Computed values

Q: What does r2SCAN give for an O atom (bonded to 1 In and 2 Ga; 2.63 Å from the defect) at an O vacancy (charge 0; the missing O was bonded to 1 In and 3 Ga; nearest metals Ga at 1.5 Å, Ga at 2.0 Å, Ga at 2.4 Å, In at 2.5 Å and Ga at 3.2 Å) in non-crystalline In–Ga–Zn oxide with [In]:[Ga]:[Zn] = 1:4:1 (remark: not checked against measurements; a learned potential made the glass; with the core hole its sign may differ)?
A: The initial-state O 1s binding-energy shift (relative to its element's mean in the defect-free film) is 0.19 eV and the initial-state O 1s binding-energy shift (relative to the same atom without the defect) is 0.14 eV.

Task: estimate the r2SCAN result for an O atom (bonded to 2 In and 2 Ga; to 1 In and 2 Ga without the defect; 3.36 Å from the defect) at an O vacancy (charge +2; the missing O was bonded to 2 In and 1 Ga; nearest metals In at 2.1 Å, In at 2.7 Å, Ga at 3.0 Å, Ga at 3.0 Å and Ga at 3.2 Å) in amorphous In-Ga-O with In:Ga = 1:1 (remark: not checked against measurements; a learned potential made the glass; includes a lasting rearrangement of the glass; without the cell's charged background, about 0.2 eV higher per unit of positive charge; with the core hole its sign may differ).
Answer: initial-state O 1s binding-energy shift (relative to its element's mean in the defect-free film) 0.26 eV and initial-state O 1s binding-energy shift (relative to the same atom without the defect) 0.49 eV